At the HSE06 level, a missing Ti atom in rutile titanium(IV) oxide (charge -3, spin 1/2, about C1 symmetry, nucleus: Ti with 6 O at 1.75 to 2.14 Å, 1.98 Å from the atom with the most spin) (remark: this charge is never the stable one) shows a principal titanium-47 hyperfine parameter closest to zero of 3.94 MHz, a principal titanium-47 hyperfine parameter of intermediate magnitude of 4.31 MHz, a principal titanium-47 hyperfine parameter of greatest magnitude of 4.79 MHz and a core contribution to A_iso(⁴⁷Ti) of -1.44 MHz.